When O replacing Se (3-fold site) in laitakarite (Bi4Se3) (R-3m) (1 in 12) is calculated with HISS, the calculated energy gap between occupied and unoccupied states is 0.000 eV. We ran DD-RSH-CAM on Cl replacing S (site 1 of 2) in C2 N2 S2 Sn1 (P-1) (1 in 8) and found that its calculated energy gap between occupied and unoccupied states is 2.652 eV, its total spin moment m_s of the cell is 1 μ_B and its maximum local spin moment is 0.339 μ_B. When As replacing O in rhombohedral potassium niobate (1 in 21) is calculated with PBEsol, the calculated energy gap between occupied and unoccupied states is 0.300 eV. We ran HSE06 on Al1 Co7 Si8 (P1) (close pair) and found that its calculated energy gap between occupied and unoccupied states is 0.000 eV. We ran HSE06 on Cd replacing In (site 2 of 2) in I5 In4 Tl1 (C2/m) (1 in 12) and found that its calculated energy gap between occupied and unoccupied states is 0.777 eV, its total spin moment m_s of the cell is 1 μ_B and its maximum local spin moment is 0.321 μ_B. We ran LDA on neutral Se on the Sn site (next to 1 S and 5 Se) in Ge2 S1 Se7 Sn2 (Pm) (24-atom cell) and found that its calculated energy gap between occupied and unoccupied states is 0.026 eV. When Ge substituting for Sb (site 3 of 5) in InGaAl3Sb5 (R3m) (1 in 20) is calculated with LDA, the calculated energy gap between occupied and unoccupied states is 0.000 eV. When Ga6AlN3P4 (R3m) is calculated with HSE06, the calculated energy gap between occupied and unoccupied states is 0.000 eV.